r²SCAN run on Al4PAs2Sb (space group P3m1), (11-20) surface, 4.1 Å film finished: surface energy = 0.59 J/m2
PET-MAD-S 1.6+D3(BJ) (machine-learned potential) run on MgTa2O6 (space group P42/mnm), Ti substituting for Ta, 1 in 8 finished: substitution energy = 1.70 eV
HSE06@PBE run on ordered MoTe1.5S0.5 (space group Cm, No. 8), ultrathin sheet, 1-layer finished: theoretical band gap = 1.57 eV
PBE run on tin dioxide (space group P3_221, No. 154), (0001) surface plane, 10.6 Å thick finished: surface energy = 0.47 J/m2
PBE run on LaYNb2O8 (space group C2) finished: lattice constant a = 7.349 Å, lattice constant b = 11.39 Å, lattice constant c = 5.232 Å
LDA run on Mg2Pb (space group Fm-3m), Al substituting for Pb, 25% Al finished: density of states within about 0.4 eV of the Fermi level = 0.251 states/eV per atom
LDA run on Ir1 Pt1 Si2 (space group P2_1/m, No. 11), (010) surface plane, 7.1 Å thick finished: density of states within about 0.2 eV of the Fermi level = 0.445 states/eV per atom
SevenNet-0 (machine-learned potential) run on hcp cobalt, (0001) surface plane, 18.1 Å thick finished: surface energy = 1.82 J/m2 [experimental value: Co (β (HCP), P63/mmc): mean surface energy = 2.1 J/m²]
r2SCAN+D3(BJ) run on Bi1 Sb1 Se1 Te2 (space group R3m, No. 160), ultrathin sheet, 3L finished: theoretical band gap = 0.23 eV
PBEsol run on rock salt lithium hydride, (110) surface plane, 12.6 Å thick (remark: doubtful) finished: distance between the film's outermost nuclei = 11.19 Å, shortest distance between two atoms = 1.879 Å
PBEsol run on TiTa2NbCo8 (space group P3m1) finished: lattice constant a = 4.686 Å, lattice constant c = 7.615 Å
MS2 run on niobium carbide, (001) slab, with a thickness of about 11 Å finished: density of states within about 0.2 eV of the Fermi level = 0.352 states/eV per atom
PBE+D3(BJ) run on InAlO3 (space group C2/m) (remark: doubtful: it includes the strain energy of another functional's geometry) finished: formation energy = -2.26 eV/atom
PBE run on Ge2CSi7 (space group Cm) finished: formation energy = 0.13 eV/atom
optB88-vdW run on ordered W0.6Mo0.4 (space group Fmmm, No. 69), (010) surface plane, 4.5 Å thick (remark: doubtful: it includes the strain energy of another functional's geometry) finished: surface energy = 3.10 J/m2
PET-MAD-S 1.6 (machine-learned potential) run on C1 Si3 (space group R3m, No. 160) finished: volume = 14.6 Å³/atom